| Crystal | Space group | System | Theory | Remark | Result |
|---|---|---|---|---|---|
| HfZrTiNi4As3P | Pm | -1% biaxial strain in the (001) plane | GGA-PBEsol | doubtful: the average over energy may be far from the value at the Fermi level itself, and can even change the other way | electronic density of states near the Fermi level (within about 0.4 eV) 0.406 states/eV per atom |
| InBAs₂ | P3m1 | - | HSE06 hybrid DFT | - | electronic density of states near the Fermi level (within about 0.2 eV) 0.052 states/eV per atom |
| Mo₂S₂SeTe | - | free-standing 2D crystal, ε_biax = +1.6% in plane | HSE12s | - | optical absorption of the free-standing film at λ = 589 nm 5.884 %; optical absorption of the free-standing film at λ = 193 nm 14.40 % |
| Al₃Cu₆NbTi₂ | P4/mmm | - | HSE06 hybrid DFT | - | magnetization M 0.19 μB/atom |
| Au₆BBi₂ | Fm3̄m | in the unit cell of Pd₆BBi₂ | r2SCAN meta-GGA | - | mean nearest-neighbour distance 2.364 Å; average first-shell bond length around the Au site 2.187 Å |
| YBi₂S₄I | C2/m | - | GGA-PBEsol | doubtful | hole conductivity effective mass (directional harmonic mean) 0.750 m₀ |
| TiGeO₄ | I4̄ | +1.5% biaxial strain parallel to (001), zero out-of-plane strain | HSE06 hybrid DFT | - | calculated Eg 6.26 eV |
| TlGeSbBr₆ | P312 | - | PET-OMAD-S (machine-learned potential) | - | atomic volume 34.9 Å³ per atom |